First-principles data

| Formula | Functional | Work of separation per unit area [J m⁻²] | Shortest nearest-neighbour distance across the interface [Å] | Interface dipole potential [eV] |
|---|---|---|---|---|
| tetragonal CdSnAs2(110)/cubic AlSb(110) junction | r2SCAN+rVV10 | 1.47 | 2.43 | 0.0169 |